First-principles data

TPSS predicts that K₂GeBr₄ (space group C2/m, no. 12) has an electron effective mass of 0.63 m_e. hybrid DFT (HSE06) predicts that Hf4GeSn3 (space group P-43m) has an electron effective mass of 1.44 m_e. DFT (r2SCAN) gives SrMoSe₄ (space group I4₁/a, no. 88) an electron effective mass of 0.80 m_e. DFT (LDA) predicts that Ca₂MgPAs (space group Cmc2₁, no. 36) has an electron effective mass of 0.34 m_e. r²SCAN+rVV10 predicts that Ni₂Ge₃O₈ (space group C2/m, no. 12) has an electron effective mass of 1.06 m_e. MS-B86bl predicts that ZnAlAsS (space group R3m) has an electron effective mass of 0.19 m_e. DFT-PBEsol gives Pb6SSe4Te (space group P3m1) (remark: doubtful: the gap is so narrow that the bands may be inverted) an electron effective mass of 0.11 m_e. rMS-RPBEl predicts that Sr2Ca2Pb2P2BiSb (space group Cm) (remark: doubtful) has an electron effective mass of 0.45 m_e. DFT-PBEsol predicts that CsMg4P3 (space group P4/mmm) (remark: doubtful) has an electron effective mass of 0.35 m_e. DFT (LDA) predicts that InAl₂SbAs₂ (space group P3m1, no. 156) has an electron effective mass of 0.05 m_e. hybrid DFT (HSE06) predicts that Y₃O₄I (space group P4/mmm, no. 123) has an electron effective mass of 0.80 m_e. AM05 predicts that K2TlVSe4 (space group I-42m) has an electron effective mass of 1.18 m_e. DFT-PBEsol predicts that YCa2SbO6 (space group R3) has an electron effective mass of 0.48 m_e. DFT (r2SCAN) gives In₂GeS (space group I-42d, no. 122) an electron effective mass of 0.03 m_e. DFT (r2SCAN) predicts that MgZn₂WO₆ (space group R3, no. 146) has an electron effective mass of 1.45 m_e. vdW-DF3-opt1 predicts that InGeTe3 (space group R-3) (remark: doubtful) has an electron effective mass of 0.07 m_e.